amorphous Si3N4 surface with 4.3 NH2 nm⁻² and 4.3 NH nm⁻², H2 adsorbed on a full inhibitor layer of acetic acid (bound by AcOH + NH2* → C2H3O2* + NH3; 4.3 per nm²), cell footprint 1.16 nm², gas pressure set to 10 Pa; transition-state theory on ωB97M-V//r2SCAN+rVV10 (remark: r2SCAN+rVV10 missed its lab check on layers' densities and losses; one patch of a glass that a learned potential made; the slab has a lower form); log10 of the equilibrium fractional coverage by the intact molecule at 250 °C, ignoring reactions -7.2
zinc blende GaN with Be on 8.33% of the cation sites and O on 8.33% of the anion sites, stress-free, one quasi-random Ga44Be4N44O4 cell; HSE06 on r2SCAN+rVV10 geometries (remark: not checked against measurements); VBM relative to wurtzite, aligned at the anions 0.02 eV; CBM offset from the wurtzite phase with alignment at the anions -0.16 eV